Calculated properties

AuBiSb (space group P213)
functional: r²SCAN+rVV10
remark: metallic, and in good metals electrons carry most of the heat
Pugh's ratio B/G: 3.18
longitudinal sound velocity: 3.22 km s⁻¹
vt: 1.51 km s⁻¹
average speed of sound: 1.70 km s⁻¹
Debye temp.: 170 K
minimum lattice contribution to the thermal conductivity: 0.39 W/(m K)

tetragonal TiNi15Zn4 (space group P4/mmm)
functional: r²SCAN with spin–orbit coupling
μ_orb of Ti (spins ∥ c): -0.003 μ_B
mL(Ti) with spins along the a direction: -0.002 μ_B